At the transition-state theory on rev-vdW-DF2//r2SCAN+rVV10 level, the etch step Cl2(g) → Cl (on a further Si) + Cl (on a further Si), with the surface's Si-Si and Si-Si parted, and Si-H formed (the first reaction of Cl2 near the Si-Si back bond of (*Si)2SiCl2; once the site has reacted with 1 HCl) on Si(111) with one H on each top Si atom (1.15 nm² cell) (remark: r2SCAN+rVV10 missed its lab check on barriers; another bond may react more easily) shows a log10 of the reaction rate per free site (s⁻¹) from the gas at 1 Torr and 25 °C of -1.7, a log10 of the reaction rate per free site (s⁻¹) from the gas at 1 Torr and 250 °C of 0.4, a log10 of the reaction rate per free site (s⁻¹) from the gas at 1 Torr and 600 °C of 1.7, a log10 of the surface reaction rate constant in s⁻¹ at 25 °C, from the adsorbed state of 4.1, a log10 of the surface reaction rate constant in s⁻¹ at 250 °C, from the adsorbed state of 7.9 and a log10 of the surface reaction rate constant in s⁻¹ at 600 °C, from the adsorbed state of 9.9.

According to HSE06-D3(BJ)//r2SCAN+rVV10 with a ωB97M-V cluster correction, the reaction O-H* + SiI4 → O-SiI3* + HI (first ligand exchange) on α-cristobalite SiO2(101) surface with 4.9 single silanol groups/nm² (1.63 nm² cell) (remark: r2SCAN+rVV10 missed its lab check on barriers) has a barrier height ΔE‡ referenced to the adsorbed reactant state of 1.11 eV, a ΔETS (vs. separated reactants) of 0.24 eV, a back-reaction barrier from the surface-bound products of 1.46 eV and an overall energy barrier including desorption (largest rise from any state to a subsequent one) of 1.11 eV.

According to RPBE on rescaled r2SCAN geometries, a freestanding (100) thin film (t = 0.66 nm) of cubic tantalum(III) nitride (TaN) [Fm-3m] (3 atomic layers) (remark: this method missed its lab check on elements' work functions) has a work function Φ of 3.25 eV.

According to RPBE//rev-vdW-DF2, an adlayer of CH3C on Ir(100) (1.19 nm² cell) (remark: the surface itself rearranges; a forced packing, past saturation) has an average formation energy per adsorbate at a coverage of 13.4 nm⁻², relative to gas-phase CH4 and H2 of 3.61 eV.

According to ωB97X-D3(BJ), the gas-phase insertion pathway from Al(CH3)2Cl + SiHCl to Al(SiHClCH3)(CH3)Cl has a q_Hirshfeld(Al) in the product of 0.47 e and a q_Hirshfeld(Si) in the product of 0.20 e.

According to r2SCAN, MgZnO2 (Pmc21) with Sn on 3.12% of the Mg sites (6.6×10²⁰ cm⁻³) (ordered alloy, periodic array of neutral dopants, at the undoped r2SCAN lattice, no spin-orbit coupling) (remark: not checked against measurements) has a VBM energy of the doped crystal relative to the pristine VBM, after alignment at the host cores of -0.006 eV, a Bloch spectral weight of the VB edge of 95 % and a VBM weight on Sn of 0.0 %.

At the r2SCAN+rVV10//rev-vdW-DF2 level, the reaction Si2H6* → 2 SiH3* on Si-terminated PtSi(011) (axes b < a < c) precovered with 4.4 PF3 per nm² (1.58 nm² cell) (remark: not checked against measurements; the layer rearranges into a lower form than its reference; an adsorbed state may be short-lived; the search may have missed a lower arrangement of the layer) shows a reaction energy with each species adsorbed separately of -1.90 eV.

At the r2SCAN on r2SCAN+rVV10 geometries level, a C atom (in C3H7O; bonded to 3 H and C; one of 2 alike) of reacted AlMe2(OiPr) (split into Al (on N), 2 × CH3 (on Si) and C3H7O (on Si)) on beta-Si3N4 (0001) (clean surface) (coverage 0.67 per nm²) (remark: the surface is metastable, as it has a lower form; other products may be lower) shows a ground-state q_Bader(C) of 0.01 e, a QTAIM charge of C in the presence of the core hole, including the hole's charge of -1.13 e, a core-hole-induced increase in the adsorbate's Bader electron count (overestimates CT) of 0.11 and a highest minus lowest initial-state C 1s core-level shift (CLS) among like atoms of 0.32 eV.

According to PBEsol ΔSCF on r2SCAN+rVV10 geometries, a surface Rh atom (bonded to 9 Rh, and to 2 C of the adsorbate; 0.2 Å above the adsorbate-free surface's top heavy atom) beside the adsorbed product of the step Et* → CH2=CH2* + H* (earlier: Et is adsorbed alone) on clean (111) surface of rhodium (coverage 1.01 per nm²) (remark: the product may have lower forms) has a Rh 3d5/2 core-level binding energy relative to EF (calibrated against one experimental peak) of 307.18 eV and a Rh 3d5/2 chemical shift referenced to the substrate's own Rh 3d5/2 line of -0.04 eV.

According to r2SCAN on r2SCAN+rVV10 geometries, the reaction Al-O + NH3 → Al-NH2 + H-O of one molecule with one Al-O bond in amorphous-phase Al2SiO5 (at one 1.8 Å bond picked as typical, with the attacked Al bonded to 4 O, and the leaving O to 1 Si and 2 Al at angles of 92° and 138° to the bond) (remark: the same calculation in r2SCAN+rVV10 missed its lab check on reaction energies; a learned potential made the glass; other bonds change too; the search is unsure in glasses with a metal) has a reaction energy relative to the gas-phase molecule and the pristine glass (negative = exothermic) of 1.80 eV.

According to PBEsol on HSE06 geometries, a boron–cadmium defect pair (BGa–CdGa) in alpha-gallium mononitride (charge 0, spin 1/2, about C1 symmetry) has a summed spin population Σρ(B) of 0.00 electrons, a summed spin population Σρ(Cd) of 0.04 electrons, a summed spin population Σρ(Ga) of 0.01 electrons and a summed spin population Σρ(N) of 0.95 electrons.

According to PBEsol, diffusion of the pair of substitutional Ru and a vacancy on Cu sites along the (112)[1-10] symmetric tilt grain boundary in θ-CuAl2 (remark: not checked against measurements; a path might leave an antisite behind; a lower path may exist) has a migration barrier along [1-10] of 2.72 eV, a migration barrier along [11-1] of 2.72 eV, a minimum migration barrier over directions, relative to the bulk value of 0.76 eV and a migration barrier in the easiest direction minus the bulk's, plus the segregation energy of -0.77 eV.

At the r2SCAN ΔSCF on r2SCAN+rVV10 geometries level, a Cl atom (in Cl3Ti; bonded to Ti; Cl-Ti 2.17 Å) of the adsorbed product of the step TiCl4 → TiCl3* + Cl* on clean Ge(100)-p(2×2) surface with asymmetric dimers (coverage 0.78 per nm²) (remark: not checked against measurements; the product may have lower forms) shows a Cl 2p3/2 CLS in the initial-state approximation, relative to Cl bonded to Ti in isolated TiCl4 molecules of -0.50 eV.

According to r2SCAN, an H atom (of a hydroxyl; nearest O at 0.986 and 1.79 Å; its O has In at 2.17 Å (which has 6 O), In at 2.23 Å (6 O)) at interstitial H (charge -1; as a hydroxyl; nearest metals Zn at 2.5 Å, In at 2.6 Å, In at 2.6 Å, Zn at 2.7 Å and In at 2.9 Å) in amorphous indium zinc oxide with an atomic In:Zn ratio of 2:1 (remark: such values missed their lab check, which had only other elements; a learned potential made the glass; it may ionize in a larger cell; metals trap two of the electrons, and in HSE06 such forms are almost never as stable as charge +1; includes a lasting rearrangement of the glass) has a ²H QCC (C_Q) of 0.228 MHz and an asymmetry parameter η of the electric field gradient tensor of 0.05.

According to r2SCAN+rVV10, the band of the rock of CH3 bonded to C (mixed with the twist of CH2 bonded to C and Zn; the higher in wavenumber of 2 such; one mode per cell) at the reacting site after the step O-SiMe3* + ZnEt2 → O-ZnEt* + SiMe3Et (earlier: SiMe3(NMe2) binds at O-H and loses NMe2 as HNMe2) on hydroxylated α-Al2O3(0001) slab bearing 15.3 bridging OH per square nanometer of surface (1.4 nm² cell) (remark: the product may have lower forms) has a weight of the assigned motion in the band of 45 %.

At the G0W0@ωB97X-D3(BJ)//ωB97X-D3(BJ) level, gaseous Pt(CO)2(py) (name: dicarbonyl(pyridine)platinum) (remark: not checked against measurements) shows an EB of occupied level 13 (numbered from the HOMO, degenerate levels grouped) of 15.1 eV, an EB of occupied level 14 (numbered from the HOMO, degenerate levels grouped) of 15.6 eV, an EB of occupied level 15 (numbered from the HOMO, degenerate levels grouped) of 16.0 eV, an EB of occupied level 16 (numbered from the HOMO, degenerate levels grouped) of 16.9 eV, an EB of occupied level 17 (numbered from the HOMO, degenerate levels grouped) of 17.0 eV and an EB of occupied level 18 (numbered from the HOMO, degenerate levels grouped) of 18.1 eV.